Relaxed structures from a DFT study of these cases:
- an N vacancy with added 2 H near the interface of Si3N4 on the polar faces of Al0.25Ga0.75N
- an N vacancy near the interface of Si3N4 on the polar faces of Al0.25Ga0.75N

They can include metastable forms and reference structures, such as a clean host or a free molecule. Learned potentials proposed many of the starting structures, and made any amorphous part.

A periodic cell (Al20Ga55H23N145Si50, charge +3), relaxed in r2SCAN:
293
Lattice="11.4786 0 0 -0.4415 11.4701 0 -0.3003 -0.2072 23.7841" pbc="T T T"
H 7.287 10.305 0.035
N 10.199 1.198 0.482
N 0.045 6.631 0.55
N 9.177 4.407 0.692
N 6.993 1.98 0.801
N 3.835 2.714 0.846
N 0.752 3.522 0.849
N 6.092 5.025 0.78
N 10.567 9.679 0.833
N 4.307 11.079 0.79
N 8.308 7.368 0.936
N 5.25 8.042 0.928
N 2.132 8.897 0.854
N 1.641 0.415 0.963
N 3.105 5.805 0.973
N 7.473 10.419 1.021
Ga 8.746 2.496 1.243
Ga 10.144 7.857 1.337
Al 9.255 10.966 1.319
Ga 6.541 0.274 1.427
Ga 3.365 0.893 1.444
Al 0.408 1.678 1.357
Ga 5.69 3.188 1.404
Ga 10.955 4.872 1.407
Ga 1.794 7.049 1.38
Al 0.845 10.185 1.42
Ga 2.581 4.094 1.463
Ga 7.838 5.569 1.454
Al 4.77 6.269 1.461
Ga 3.908 9.329 1.505
Ga 6.992 8.63 1.556
N 9.235 10.934 3.247
N 0.364 1.754 3.28
N 8.798 2.514 3.264
N 10.972 4.846 3.327
N 10.109 7.841 3.308
N 0.866 10.074 3.338
N 6.536 0.202 3.384
N 3.499 0.953 3.396
N 5.669 3.321 3.371
N 2.583 4.053 3.417
N 7.833 5.546 3.387
N 4.834 6.328 3.392
N 1.74 7.112 3.389
N 3.905 9.318 3.438
N 6.958 8.61 3.473
Ga 1.691 0.445 3.909
Ga 10.105 1.241 3.937
Ga 7.005 2.011 3.922
Ga 9.21 4.283 3.949
Al 3.049 5.827 3.916
Ga 10.555 9.647 3.93
Ga 3.909 2.752 3.985
Ga 0.813 3.515 3.961
Al 6.095 5.054 3.979
Ga -0.025 6.609 3.993
Ga 8.342 7.34 3.976
Al 5.224 8.077 4.02
Al 2.144 8.855 3.998
Ga 7.464 10.433 3.967
Ga 4.351 11.142 4.033
N 1.704 0.459 5.899
N 10.109 1.226 5.902
N 6.999 1.954 5.91
N 3.906 2.749 5.941
N 0.788 3.541 5.929
N 9.263 4.298 5.92
N 6.121 5.041 5.882
N 3.009 5.842 5.86
N 8.348 7.358 5.939
N 5.206 8.128 5.918
N 2.174 8.852 5.913
N 10.546 9.645 5.903
N 7.433 10.45 5.94
N -0.024 6.561 5.967
N 4.378 11.128 5.998
Al 6.555 0.211 6.52
Ga 0.398 1.736 6.546
Ga 8.77 2.492 6.497
Ga 5.679 3.249 6.522
Ga 2.581 4.048 6.51
Al 10.999 4.796 6.511
Ga 7.888 5.553 6.48
Ga 4.781 6.315 6.506
Al 1.734 7.095 6.483
Ga 10.124 7.872 6.525
Ga 6.99 8.642 6.489
Al 3.901 9.369 6.518
Ga 0.845 10.148 6.537
Ga 9.223 10.919 6.529
Ga 3.462 0.963 6.552
N 6.55 0.208 8.439
N 11.015 4.785 8.423
N 1.739 7.095 8.392
N 3.934 9.327 8.424
N 3.436 1.002 8.535
N 0.434 1.698 8.537
N 8.769 2.498 8.457
N 5.648 3.279 8.501
N 2.629 4.008 8.492
N 7.85 5.557 8.465
N 4.841 6.311 8.491
N 10.106 7.907 8.533
N 6.969 8.616 8.49
N 0.857 10.191 8.534
N 9.226 10.919 8.499
Ga 9.233 4.291 8.992
Al 6.116 5.021 9.023
Ga -0.014 6.585 8.999
Ga 8.322 7.352 8.971
Al 5.225 8.086 9.004
Ga 4.32 11.138 9.047
Ga 10.107 1.24 9.094
Ga 6.993 1.99 9.074
Al 3.913 2.755 9.092
Ga 0.867 3.505 9.115
Ga 3.031 5.809 9.072
Ga 2.163 8.86 9.096
Ga 7.447 10.422 9.062
Al 1.735 0.456 9.162
Ga 10.574 9.718 9.17
N 9.222 4.33 10.933
N 6.174 5.014 10.937
N -0.018 6.637 10.949
N 5.236 8.077 10.914
N 10.082 1.306 11.049
N 3.923 2.775 11.011
N 7.46 10.386 11.039
N 4.275 11.043 11.001
N 1.706 0.454 11.11
N 7.056 1.963 11.061
N 0.844 3.495 11.139
N 2.985 5.85 11.055
N 2.188 8.803 11.08
N 10.55 9.751 11.234
Ga 10.999 4.845 11.506
Ga 7.929 5.657 11.461
Ga 4.803 6.261 11.481
Ga 10.12 7.899 11.489
Ga 6.979 8.608 11.529
Ga 6.472 0.154 11.59
Al 8.791 2.579 11.56
Ga 5.696 3.212 11.617
Al 3.931 9.272 11.581
Ga 3.502 0.971 11.698
Al 0.365 1.708 11.658
Al 1.684 7.081 11.671
Ga 2.622 4.056 11.784
Ga 9.133 11.058 11.76
Ga 0.978 10.129 11.868
H 0.219 1.511 13.232
H 3.829 1.145 13.296
N 6.088 -0.054 13.415
N 8.922 2.964 13.364
N 10.774 5.226 13.431
H 6.249 5.776 13.421
N 8.101 5.812 13.42
N 6.971 8.258 13.408
N 5.23 6.025 13.457
N 1.396 7.146 13.549
N 9.996 7.845 13.489
N 4.04 8.643 13.542
N 5.574 3.13 13.713
N 2.949 4.355 13.666
N 9.018 0.004 13.793
H 10.201 8.799 13.809
N 1.559 9.818 13.819
H -0.051 4.535 13.88
Si 9.145 4.565 13.912
H 4.252 9.584 13.932
H 6.547 3.339 13.964
Si 8.336 7.411 14.042
Si 5.47 7.685 14.071
Si -0.148 6.763 14.159
H 0.431 2.665 14.275
Si 4.537 4.549 14.265
Si 2.363 8.345 14.348
Si 5.545 1.291 14.416
H 9.327 11.02 14.366
Si 6.953 11.196 14.492
Si 8.815 1.737 14.553
N 0.523 3.431 14.958
N 7.23 1.392 15.102
Si 2.148 3.922 15.129
Si 0.905 10.619 15.118
N 1.505 0.822 15.363
N 10.668 10.628 15.509
N 9.183 4.347 15.575
N 10.083 1.846 15.739
N 3.361 2.755 15.681
N 8.466 7.881 15.699
N 4.631 0.453 15.757
N 5.688 7.67 15.754
N 6.585 10.18 15.784
N -0.394 6.792 15.867
Si 10.596 3.466 16.02
N 4.718 4.836 15.956
N 2.805 8.043 16.006
Si -0.127 0.803 16.131
Si 3.004 1.193 16.139
H 9.017 5.116 16.213
N 1.939 5.267 16.249
Si 7.031 8.613 16.33
N 1.283 10.025 16.745
Si 9.8 7.585 16.779
Si 4.363 7.931 16.771
Si 5.258 10.875 16.795
H 6.416 2.068 16.934
Si 4.526 3.339 16.859
Si 0.492 5.74 17.037
Si 3.433 5.396 17.074
Si -0.371 10.197 17.155
N 4.237 9.577 17.381
N 11.056 4.209 17.457
Si 2.5 9.175 17.48
N 5.678 2.353 17.58
H 6.807 6.043 17.693
N -0.167 0.315 17.84
N 2.574 1.369 17.778
N 10.288 8.918 17.79
N 9.386 6.425 17.939
N 6.837 0.121 18.032
N 3.472 4.001 18.05
N 4.058 6.701 17.955
N 7.081 8.767 18.021
H 2.044 0.619 18.196
N 0.593 6.753 18.442
H 8.7 2.141 18.587
Si 7.914 5.985 18.663
Si 2.661 2.73 18.81
Si 7.361 10.368 18.754
Si 10.049 3.879 18.92
Si 5.891 1.277 19.029
N 9.641 2.203 18.965
N 8.349 4.423 19.202
Si 10.558 6.507 19.24
N 2.097 8.85 19.193
Si 10.354 0.684 19.285
N 8.972 10.672 19.356
Si 10.098 9.297 19.511
Si 6.496 8.123 19.599
Si 4.273 6.275 19.699
N 4.967 -0.073 19.813
N 1.294 3.026 19.833
Si 1.597 7.269 19.809
N 10.929 4.972 19.928
N 3.828 2.289 19.963
N 5.417 4.899 20.017
N 2.557 5.859 20.123
N 7.493 6.857 20.11
N 4.884 7.923 20.131
N 6.401 2.474 20.236
N 9.886 7.768 20.17
N 6.634 9.754 20.185
Si 7.109 4.041 20.311
N 2.134 0.322 20.359
N -0.037 9.891 20.448
Si 1.709 10.068 20.448
Si 1.122 4.65 20.485
Si 4.892 3.367 20.623
Si 3.767 0.734 20.662
Si 4.771 9.736 20.675
Si 1.119 1.593 20.922
N 10.98 0.933 20.997
H -0.398 10.704 20.967
Si 8.69 7.37 21.34
N 0.695 7.368 21.413
H 0.154 8.232 21.376
N 3.127 9.88 21.537
Si 7.253 10.096 21.789
N 8.36 0.284 22.019
N 7.345 4.322 22.044
N 0.772 4.829 22.192
N 9.547 6.028 22.223
N 8.201 8.746 22.183
H 7.554 0.834 22.341
N 4.065 0.941 22.337
N 4.501 3.647 22.274
N 5.521 10.145 22.271
Si 9.8 1.255 22.385
N 1.663 2.293 22.404
N 10.106 3.034 22.385
H 5.464 6.14 22.402
Si -0.164 6.242 22.515
Si 8.956 4.403 22.7
Si 5.76 4.751 22.81
Si 4.044 10.828 22.825
Si 3.419 2.412 22.91
Si 0.366 3.349 22.909
H 1.908 8.672 23.617
H 10.218 9.45 23.592
H 7.947 7.318 23.709
H 4.982 7.893 23.691

A periodic cell (Al20Ga55H23N145Si50, charge +1), relaxed in r2SCAN:
293
Lattice="11.4786 0 0 -0.4415 11.4701 0 -0.3003 -0.2072 23.7841" pbc="T T T"
H 7.289 10.295 0.025
N 10.195 1.186 0.475
N 0.039 6.622 0.546
N 9.171 4.397 0.683
N 6.986 1.963 0.779
N 3.824 2.703 0.839
N 0.746 3.511 0.842
N 6.083 5.015 0.772
N 10.561 9.667 0.828
N 4.298 11.068 0.784
N 1.632 0.401 0.95
N 3.094 5.796 0.945
N 8.3 7.357 0.923
N 5.239 8.032 0.913
N 2.122 8.886 0.853
N 7.469 10.407 1.011
Ga 8.737 2.482 1.24
Ga 10.136 7.846 1.339
Al 9.25 10.952 1.323
Ga 6.536 0.261 1.426
Ga 3.354 0.881 1.445
Al 0.403 1.666 1.358
Ga 5.684 3.171 1.395
Ga 10.95 4.863 1.404
Ga 7.83 5.559 1.448
Ga 1.786 7.038 1.387
Al 0.836 10.174 1.426
Ga 2.575 4.089 1.463
Al 4.755 6.26 1.453
Ga 6.982 8.618 1.548
Ga 3.898 9.317 1.505
N 8.79 2.492 3.245
N 9.229 10.915 3.243
N 0.358 1.742 3.275
N 10.967 4.837 3.315
N 10.099 7.826 3.297
N 0.856 10.06 3.339
N 6.528 0.183 3.375
N 3.487 0.937 3.39
N 5.657 3.299 3.351
N 2.574 4.046 3.41
N 7.82 5.526 3.37
N 4.816 6.318 3.374
N 1.729 7.1 3.386
N 3.895 9.303 3.432
N 6.946 8.595 3.455
Ga 1.68 0.429 3.926
Ga 10.099 1.222 3.94
Ga 6.996 1.994 3.922
Ga 9.206 4.263 3.936
Al 3.036 5.819 3.935
Ga 3.897 2.738 3.986
Ga 0.803 3.505 3.969
Al 6.074 5.037 3.961
Ga -0.041 6.601 4.008
Ga 8.33 7.325 3.975
Al 5.218 8.063 4.024
Al 2.136 8.842 4.011
Ga 10.544 9.624 3.95
Ga 7.456 10.411 3.978
Ga 4.342 11.126 4.038
N 6.079 5.016 5.84
N 1.69 0.44 5.903
N 10.105 1.203 5.893
N 6.988 1.932 5.893
N 3.885 2.731 5.929
N 0.778 3.532 5.927
N 9.267 4.267 5.88
N 2.989 5.837 5.866
N 8.33 7.325 5.909
N 5.203 8.113 5.91
N 2.168 8.837 5.919
N 10.533 9.613 5.912
N 7.428 10.423 5.936
N -0.045 6.556 5.967
N 4.369 11.11 5.993
Ga 7.865 5.51 6.441
Al 6.552 0.188 6.525
Ga 8.763 2.473 6.493
Ga 5.664 3.229 6.516
Ga 2.571 4.04 6.524
Al 10.985 4.792 6.52
Ga 4.771 6.306 6.517
Al 1.708 7.086 6.511
Ga 6.997 8.604 6.531
Al 3.902 9.346 6.537
Ga 9.218 10.897 6.547
Ga 3.452 0.945 6.561
Ga 0.388 1.726 6.558
Ga 10.073 7.844 6.584
Ga 0.829 10.126 6.562
N 7.798 5.427 8.338
N 6.547 0.186 8.428
N 8.762 2.459 8.436
N 11 4.795 8.422
N 1.705 7.095 8.412
N 3.943 9.308 8.437
N 3.426 0.984 8.531
N 0.431 1.701 8.538
N 5.616 3.233 8.476
N 2.618 4.008 8.495
N 4.828 6.306 8.489
N 6.988 8.578 8.489
N 0.848 10.18 8.546
N 9.232 10.906 8.501
N 10.021 7.879 8.559
Ga 9.209 4.265 8.972
Al 6.088 4.977 9.003
Ga 10.102 1.228 9.101
Ga 6.985 1.969 9.073
Al 3.892 2.741 9.097
Ga 0.847 3.524 9.127
Ga 3.017 5.819 9.09
Ga -0.073 6.619 9.06
Al 5.263 8.079 9.051
Ga 2.167 8.856 9.121
Ga 7.45 10.388 9.074
Ga 4.323 11.125 9.055
Al 1.726 0.453 9.175
Ga 8.229 7.183 9.154
Ga 10.557 9.682 9.208
N 9.219 4.311 10.905
N 6.099 4.955 10.908
N 5.349 8.101 10.949
N 10.094 1.354 11.045
N 3.898 2.778 11.012
N -0.1 6.748 10.997
N 7.468 10.473 11.026
N 4.283 11.055 11.006
N 1.733 0.51 11.117
N 7.044 1.977 11.054
N 0.832 3.554 11.139
N 2.976 5.892 11.065
N 2.229 8.828 11.098
Ga 7.894 5.729 11.24
N 10.652 9.886 11.258
Al 8.783 2.605 11.547
Ga 10.96 4.924 11.482
Ga 4.835 6.292 11.46
Ga 6.487 0.161 11.583
Al 0.37 1.757 11.65
Ga 5.679 3.218 11.603
Ga 9.929 8.115 11.591
Ga 7.304 8.606 11.561
Al 4.004 9.261 11.582
Ga 3.521 0.987 11.684
Al 1.643 7.122 11.674
Ga 9.161 11.097 11.73
Ga 2.618 4.095 11.775
Ga 1.016 10.173 11.864
H 0.233 1.565 13.228
H 3.91 1.176 13.315
N 8.137 5.881 13.317
N 6.083 -0.062 13.411
N 8.902 2.991 13.357
N 10.782 5.257 13.426
H 6.293 5.799 13.379
N 5.269 6.038 13.452
N 6.985 8.322 13.468
N 1.428 7.153 13.571
N 10.078 7.911 13.615
N 4.059 8.65 13.559
N 5.575 3.14 13.709
N 2.968 4.368 13.67
N 9.008 0.039 13.793
H -0.045 4.561 13.847
N 1.594 9.84 13.838
H 6.555 3.337 13.941
Si 9.132 4.616 13.852
H 4.278 9.596 13.93
Si 8.375 7.453 14.011
H 10.271 8.84 14.003
Si 5.502 7.701 14.065
Si 4.565 4.574 14.246
Si -0.126 6.788 14.17
H 0.432 2.692 14.256
Si 2.389 8.359 14.346
H 9.319 11.049 14.347
Si 5.513 1.29 14.38
Si 8.792 1.759 14.538
Si 6.948 11.201 14.485
N 0.532 3.442 14.959
N 7.208 1.4 15.096
Si 2.159 3.93 15.121
Si 0.914 10.629 15.123
N 1.499 0.833 15.369
N 9.18 4.387 15.531
N 10.671 10.637 15.511
N 10.07 1.868 15.73
N 3.358 2.754 15.686
N 8.469 7.863 15.715
N 4.622 0.448 15.76
N 5.685 7.67 15.764
N 6.59 10.188 15.794
N -0.369 6.782 15.892
Si 10.583 3.493 15.984
N 4.723 4.835 15.954
N 2.807 8.052 16.023
Si -0.139 0.82 16.118
Si 3.002 1.192 16.139
H 9.02 5.158 16.166
N 1.949 5.261 16.264
Si 7.036 8.607 16.316
Si 4.531 3.336 16.846
Si 9.809 7.578 16.773
Si 4.368 7.936 16.776
N 1.286 10.045 16.76
Si 5.259 10.875 16.785
H 6.402 2.047 16.91
Si 0.497 5.735 17.04
Si 3.447 5.394 17.071
Si -0.373 10.208 17.152
N 11.039 4.207 17.446
N 4.242 9.582 17.398
Si 2.503 9.178 17.473
N 5.682 2.349 17.573
H 6.806 6.051 17.691
N -0.18 0.325 17.836
N 2.576 1.367 17.782
N 10.3 8.919 17.791
N 9.39 6.43 17.949
N 6.845 0.123 18.035
N 4.064 6.698 17.961
N 7.082 8.767 18.019
N 3.488 3.999 18.053
H 2.035 0.621 18.193
H 8.715 2.131 18.52
N 0.597 6.739 18.458
Si 7.915 5.989 18.656
Si 7.362 10.363 18.747
Si 2.664 2.732 18.802
Si 10.041 3.877 18.904
Si 5.902 1.276 19.019
N 9.622 2.2 18.974
N 8.341 4.424 19.192
Si 10.558 6.502 19.243
N 2.098 8.845 19.195
Si 10.346 0.685 19.279
N 8.972 10.667 19.359
Si 10.103 9.294 19.504
Si 6.496 8.124 19.59
Si 4.272 6.275 19.695
N 4.969 -0.068 19.812
N 1.29 3.025 19.823
Si 1.599 7.264 19.811
N 10.919 4.96 19.927
N 3.812 2.295 19.975
N 5.417 4.899 20.021
N 2.56 5.856 20.131
N 7.492 6.858 20.108
N 4.887 7.922 20.134
N 6.393 2.475 20.231
N 9.891 7.768 20.175
N 6.632 9.754 20.18
Si 7.104 4.041 20.302
N 2.133 0.318 20.357
Si 1.71 10.063 20.443
Si 1.114 4.645 20.478
N -0.036 9.888 20.451
Si 4.887 3.366 20.62
Si 3.766 0.735 20.658
Si 4.772 9.737 20.667
Si 1.117 1.591 20.911
N 10.977 0.932 20.991
H -0.397 10.703 20.965
Si 8.689 7.369 21.335
N 0.697 7.363 21.42
H 0.155 8.226 21.381
N 3.127 9.876 21.534
Si 7.251 10.094 21.783
N 8.357 0.281 22.015
N 7.342 4.317 22.038
N 0.765 4.822 22.187
N 9.543 6.024 22.218
N 8.199 8.745 22.178
N 4.062 0.936 22.334
N 4.498 3.641 22.272
N 5.52 10.145 22.267
H 7.556 0.826 22.358
Si 9.798 1.249 22.382
N 1.659 2.289 22.395
N 10.102 3.028 22.38
H 5.464 6.133 22.399
Si -0.167 6.236 22.516
Si 8.952 4.397 22.695
Si 5.756 4.744 22.806
Si 4.04 10.822 22.822
Si 3.413 2.405 22.905
Si 0.362 3.341 22.904
H 1.895 8.66 23.616
H 10.215 9.441 23.588
H 7.942 7.307 23.697
H 4.967 7.886 23.677

A periodic cell (Al20Ga55H23N145Si50, charge +2, net moment 1 μB), relaxed in r2SCAN:
293
Lattice="11.4786 0 0 -0.4415 11.4701 0 -0.3003 -0.2072 23.7841" pbc="T T T"
H 7.287 10.299 0.029
N 10.195 1.196 0.479
N 0.04 6.628 0.546
N 9.173 4.404 0.686
N 6.989 1.973 0.791
N 3.83 2.711 0.84
N 0.748 3.519 0.843
N 6.088 5.021 0.774
N 2.125 8.893 0.849
N 10.562 9.675 0.829
N 4.301 11.076 0.784
N 8.303 7.364 0.929
N 5.244 8.038 0.92
N 1.634 0.411 0.954
N 3.099 5.801 0.96
N 7.47 10.414 1.016
Ga 8.741 2.492 1.241
Ga 10.139 7.853 1.336
Al 9.251 10.962 1.319
Ga 6.537 0.269 1.424
Ga 3.358 0.889 1.44
Al 0.404 1.675 1.355
Ga 5.686 3.182 1.398
Ga 10.951 4.869 1.403
Ga 1.789 7.046 1.379
Al 0.839 10.182 1.418
Ga 2.576 4.092 1.459
Ga 7.833 5.565 1.45
Al 4.762 6.265 1.454
Ga 3.901 9.325 1.501
Ga 6.986 8.625 1.551
N 9.23 10.926 3.244
N 0.359 1.748 3.276
N 8.792 2.504 3.255
N 10.966 4.841 3.32
N 10.101 7.834 3.302
N 0.859 10.068 3.335
N 6.53 0.193 3.378
N 3.491 0.944 3.39
N 5.661 3.309 3.361
N 2.575 4.048 3.41
N 7.825 5.537 3.379
N 4.824 6.322 3.382
N 1.732 7.106 3.383
N 3.898 9.311 3.431
N 6.95 8.603 3.464
Ga 1.684 0.437 3.916
Ga 10.101 1.232 3.938
Ga 6.999 2.002 3.92
Ga 9.206 4.274 3.944
Al 3.039 5.822 3.919
Ga 10.548 9.637 3.936
Ga 3.9 2.744 3.982
Ga 0.805 3.51 3.963
Al 6.083 5.044 3.969
Ga -0.034 6.604 3.995
Ga 8.334 7.332 3.975
Al 5.217 8.07 4.017
Al 2.138 8.849 4
Ga 7.458 10.424 3.97
Ga 4.345 11.134 4.033
N 1.695 0.448 5.899
N 10.104 1.214 5.899
N 6.992 1.94 5.9
N 3.892 2.736 5.932
N 0.778 3.535 5.927
N 9.259 4.284 5.905
N 6.1 5.025 5.862
N 2.994 5.836 5.855
N 8.334 7.341 5.928
N 5.199 8.119 5.91
N 2.168 8.844 5.91
N 10.538 9.63 5.904
N 7.429 10.436 5.937
N -0.036 6.556 5.961
N 4.372 11.118 5.994
Al 6.551 0.198 6.523
Ga 8.764 2.48 6.497
Ga 5.668 3.233 6.513
Ga 2.572 4.041 6.514
Al 10.99 4.794 6.515
Ga 7.871 5.531 6.463
Ga 4.768 6.306 6.503
Al 1.72 7.09 6.492
Ga 10.103 7.859 6.544
Ga 6.984 8.627 6.498
Al 3.896 9.357 6.525
Ga 0.836 10.136 6.55
Ga 9.22 10.907 6.538
Ga 3.455 0.95 6.557
Ga 0.391 1.728 6.553
N 6.549 0.193 8.437
N 11.003 4.791 8.421
N 7.816 5.502 8.419
N 1.721 7.095 8.393
N 3.934 9.316 8.427
N 3.431 0.984 8.534
N 0.43 1.694 8.539
N 8.762 2.48 8.451
N 5.628 3.246 8.48
N 2.618 4 8.489
N 4.823 6.299 8.472
N 10.064 7.893 8.535
N 6.961 8.602 8.488
N 0.851 10.183 8.537
N 9.227 10.91 8.5
Ga 9.222 4.276 8.982
Al 6.075 4.99 9.007
Ga -0.04 6.604 9.029
Ga 8.283 7.292 9.002
Al 5.22 8.066 9.019
Ga 10.102 1.231 9.103
Ga 6.984 1.977 9.079
Al 3.897 2.741 9.092
Ga 0.852 3.511 9.122
Ga 3.016 5.808 9.082
Ga 2.161 8.855 9.114
Ga 7.451 10.411 9.073
Ga 4.323 11.123 9.057
Al 1.729 0.449 9.173
Ga 10.567 9.702 9.2
N 9.2 4.345 10.925
N 6.097 4.946 10.912
N 5.284 8.058 10.919
N 3.902 2.761 11.008
N 2.969 5.855 11.046
N -0.045 6.697 10.961
N 4.294 11.038 11.015
N 1.729 0.486 11.123
N 10.078 1.327 11.053
N 7.051 1.951 11.06
N 0.818 3.522 11.133
N 2.218 8.814 11.089
N 7.476 10.364 11.051
N 10.633 9.852 11.234
Ga 7.844 5.689 11.271
Ga 7.185 8.446 11.344
Ga 10.978 4.9 11.492
Ga 4.8 6.248 11.524
Ga 6.504 0.124 11.597
Al 8.779 2.593 11.553
Ga 5.677 3.192 11.622
Ga 10.113 8.039 11.603
Al 3.979 9.25 11.586
Ga 3.523 0.971 11.671
Al 0.363 1.731 11.658
Al 1.674 7.094 11.674
Ga 2.605 4.066 11.778
Ga 9.156 11.06 11.758
Ga 1.008 10.153 11.888
H 0.216 1.541 13.232
H 3.948 1.172 13.324
N 6.122 -0.049 13.429
N 8.908 2.985 13.36
N 10.762 5.242 13.423
N 8.07 5.845 13.435
N 5.141 6.045 13.445
N 6.985 8.239 13.389
N 10.029 7.84 13.5
N 1.404 7.159 13.551
N 4.061 8.664 13.552
H 6.947 9.232 13.614
N 5.562 3.136 13.695
N 2.95 4.309 13.653
H 7.083 5.639 13.66
N 9.01 0.044 13.827
N 1.591 9.85 13.829
H -0.065 4.548 13.859
Si 9.177 4.571 13.898
H 6.536 3.315 13.957
Si 8.486 7.497 14.048
H 4.28 9.594 13.952
Si -0.181 6.846 14.133
Si 5.404 7.575 14.072
Si 4.553 4.61 14.215
H 0.425 2.679 14.275
Si 2.369 8.358 14.335
Si 5.458 1.298 14.365
H 9.323 11.041 14.381
Si 8.806 1.777 14.57
Si 6.955 11.3 14.552
N 0.525 3.44 14.964
N 7.206 1.46 15.126
Si 2.158 3.917 15.116
Si 0.884 10.625 15.115
N 1.496 0.831 15.366
N 10.656 10.659 15.532
N 9.185 4.37 15.565
N 3.357 2.741 15.686
N 5.689 7.676 15.748
N 8.465 7.902 15.716
N 4.614 0.436 15.754
N 10.075 1.873 15.756
N 6.588 10.185 15.769
N 4.713 4.83 15.935
N -0.387 6.804 15.868
Si 10.602 3.488 16.018
N 2.805 8.053 16.006
Si -0.13 0.825 16.137
Si 2.993 1.185 16.146
H 9.035 5.149 16.194
N 1.947 5.266 16.244
Si 7.027 8.614 16.335
N 1.279 10.039 16.748
Si 4.528 3.336 16.836
Si 9.82 7.607 16.775
Si 4.36 7.933 16.768
Si 5.242 10.872 16.785
H 6.401 2.052 16.907
Si 0.499 5.758 17.019
Si 3.443 5.392 17.057
Si -0.373 10.221 17.161
N 4.238 9.574 17.39
N 11.054 4.227 17.457
Si 2.494 9.178 17.468
N 5.675 2.347 17.567
H 6.807 6.056 17.69
N 2.573 1.364 17.787
N 10.298 8.935 17.8
N -0.166 0.337 17.855
N 9.387 6.446 17.936
N 4.063 6.698 17.949
N 6.836 0.117 18.021
N 3.484 4.001 18.043
N 7.076 8.771 18.023
H 2.031 0.623 18.206
N 0.597 6.758 18.441
H 8.707 2.154 18.564
Si 7.918 6 18.655
Si 2.663 2.737 18.801
Si 7.36 10.372 18.751
Si 10.049 3.891 18.914
Si 5.896 1.281 19.012
N 9.633 2.215 18.977
N 8.348 4.436 19.193
Si 10.56 6.517 19.233
N 2.096 8.855 19.191
Si 10.349 0.696 19.288
N 8.969 10.681 19.361
Si 10.1 9.306 19.514
Si 6.492 8.128 19.598
Si 4.271 6.277 19.688
N 4.968 -0.065 19.809
N 1.291 3.032 19.825
Si 1.598 7.273 19.804
N 10.926 4.981 19.928
N 3.815 2.3 19.971
N 5.417 4.905 20.016
N 2.557 5.863 20.122
N 7.493 6.864 20.108
N 4.882 7.926 20.128
N 6.398 2.481 20.222
N 9.889 7.775 20.171
N 6.631 9.76 20.183
Si 7.106 4.049 20.3
N 2.133 0.325 20.361
Si 1.709 10.071 20.444
Si 1.119 4.656 20.477
N -0.037 9.896 20.458
Si 4.891 3.372 20.616
Si 3.767 0.742 20.657
Si 4.769 9.742 20.669
Si 1.119 1.599 20.915
N 10.979 0.939 20.998
H -0.395 10.712 20.975
Si 8.691 7.376 21.336
N 0.697 7.37 21.414
H 0.157 8.235 21.379
N 3.127 9.882 21.534
Si 7.251 10.101 21.785
N 8.358 0.288 22.018
N 7.344 4.323 22.037
N 0.769 4.831 22.187
N 9.544 6.031 22.22
N 8.2 8.752 22.18
N 4.066 0.943 22.334
N 4.503 3.647 22.27
N 5.52 10.149 22.268
H 7.554 0.835 22.352
Si 9.799 1.258 22.383
N 1.662 2.297 22.399
N 10.104 3.037 22.383
H 5.466 6.141 22.401
Si -0.166 6.243 22.51
Si 8.954 4.404 22.695
Si 5.76 4.751 22.805
Si 4.041 10.829 22.82
Si 3.418 2.413 22.904
Si 0.365 3.35 22.904
H 1.9 8.668 23.612
H 10.212 9.447 23.588
H 7.943 7.312 23.702
H 4.975 7.89 23.682
